First-principles data

Calculations on the Hf-Ru-Cd compound HfRu2Cd (P4/mmm, no. 123) with DFT (PBEsol) yield a net moment of 0.12 μB/atom. With DFT (PBEsol), we obtain for the Hf-Mn-Ir-Rh compound HfMnIrRh (F-43m, no. 216) a net moment of 1.20 μB/atom. Calculations on KSc2FeO6 (R-3) (on the lattice of KLa2FeO6) with PBEsol+SOC yield a net moment of 0.30 μB/atom. Calculations on K2MnCl4Br2 (I4/mmm) (-1.2% biaxial strain in the (001) plane) with EV93 yield a net moment of 0.33 μB/atom.